formula	case	method	remark	mean bond length from Au to the ligand's sulfuryl O [Å]	mean bond length from Au to water [Å]	number of hydrogen bonds donated to the outer waters	number of hydrogen bonds accepted from the outer waters
aqueous [Au(HSO4)(H2O)]	linear, singlet, ligand bound by 1 sulfuryl O, protonated at sulfuryl O; ligand, in any protonation state: sulfate	B3LYP-D4/C-PCM with 12 explicit outer waters	a species often fell apart among outer waters	2.058	2.057	3	4